Computed values

According to DFT-r2SCAN, Au4CdGd3 (Im-3m, no. 229) has a mean atomic volume of 23 A^3/atom.

According to r2SCAN+rVV10, Ta8HgSe (P4/nmm) has a mean atomic volume of 18 A^3/atom.

According to r2SCAN+rVV10, ILi3Te (P21/m, no. 11) has a mean atomic volume of 27 A^3/atom.

According to r2SCAN+U, Sr2CrO3 (Immm) has a mean atomic volume of 15 A^3/atom.

According to r2SCAN+rVV10, Bi2Sc2Hf3S12 (R3) has a mean atomic volume of 23 A^3/atom.

According to r2SCANh, CaP2Si (I-42d, no. 122) has a mean atomic volume of 22 A^3/atom.

At the DFT-HSE06 level, Ag3TaTe4 (P-43m, no. 215) shows a mean atomic volume of 35 A^3/atom.

At the DFT-r2SCAN level, ordered Na0.5Li0.5ScO2 (Pmma, no. 51) shows a mean atomic volume of 11 A^3/atom.